Calculated properties

With hybrid DFT (HSE06), we obtain for MgMnMo2N4 [P2/c] a theoretical energy band gap of 1.45 eV.